Simulation summary

[DFT-r2SCAN] Pb2ScTaO6 (No. 123), at 8 GPa: volume = 12.9 Å³ per atom